Crystal & Symmetry & Case & Method & Remark & Result \\
\hline
orthorhombic La2VRh3As4 & C222, orthorhombic & silicon replacing arsenic (Si_As) (site 2 of 3), 1 in every 12 substituted & r2SCAN+rVV10 & - & N(E) within ~0.4 eV of EF 0.466 states/eV per atom; spin polarization ratio near the Fermi energy 9.35 %; M_tot per cell 6.849 Bohr magnetons; maximum atom-resolved spin moment 2.197 Bohr magnetons \\
monoclinic Zr4BTe4 (010) & C2/m, monoclinic & slab thickness = 3.7 Å & DFT-r2SCAN & doubtful: it includes the strain energy of another functional's geometry & surface energy γ 0.89 J m-2 \\
GaAl2C & P63/mmc & - & vdW-DF3-opt1 & - & N(E) within ~0.4 eV of EF 0.250 states/eV per atom \\
orthorhombic Y5PtTe4 & Fmmm, orthorhombic & lutetium replacing yttrium (Lu_Y) (next to 6 Te), 1 in every 15 substituted & DFT-r2SCAN & - & N(E) within ~0.4 eV of EF 0.561 states/eV per atom \\
tetragonal SrCo2PAs (100) & I4mm, tetragonal & slab thickness = 5.7 Å & DFT-PBEsol & - & magnetic moment per atom 0.09 μB/atom \\
tetragonal Hf2Ge (101) & I4/mcm, tetragonal & slab thickness = 6.1 Å & DFT-r2SCAN & - & N(E) within ~0.2 eV of EF 0.831 states/eV per atom \\
tetragonal BaRhPdSb2 (100) & P4/nmm, tetragonal & slab thickness = 9.4 Å & HISS & doubtful: it includes the strain energy of another functional's geometry & surface energy γ 0.80 J m-2 \\
L12 PtCu3 & - & - & BEEF-vdW & - & N(E) within ~0.4 eV of EF 0.467 states/eV per atom \\
Ca2ZnGa7 & P-4m2 & neutral C interstitial, 30-atom cell & DFT-r2SCAN & - & maximum host-atom displacement Δr_max 0.402 Å \\
Mg4Sc3Ag & P4/mmm & - & SOGGA & - & N(E) within ~0.2 eV of EF 0.936 states/eV per atom \\
monoclinic RhCuSe4 (100) & P2/m, monoclinic & slab thickness = 19.2 Å & DFT-r2SCAN & - & N(E) within ~0.2 eV of EF 0.460 states/eV per atom \\
orthorhombic In2Ga2Te3S & Fmm2, orthorhombic & - & DFT-r2SCAN & - & mean nearest-neighbour (NN) distance of sulfur for a coordination number of 2 2.292 Å \\
chalcopyrite CuBSe2 & I-42d & Ru substituting for Cu, 1 in 8 & DFT-PBEsol & doubtful & M_tot per cell 0.007 Bohr magnetons; maximum atom-resolved spin moment 0.003 Bohr magnetons \\
L12 ScIr3 & - & - & DFT-PBEsol & - & average volume per atom 14.8 Å3/atom \\
TaWMo2 & Immm & (010) surface, 6.7 Å film & PBEsol+DMFT & - & maximum long-time d-shell magnetic moment in the paramagnetic phase 0.177 Bohr magnetons; largest instantaneous d-shell magnetic moment 1.796 Bohr magnetons; quasiparticle mass enhancement factor m*/mb 1.072 \\
hexagonal Ti2FeAl3 & P6_3/mmc, hexagonal & neutral iron on the titanium site (Fe_Ti), 36 atoms per supercell & DFT-r2SCAN & doubtful & average outward displacement of the defect's nearest neighbors -0.007 Å; maximum host-atom displacement Δr_max 0.074 Å \\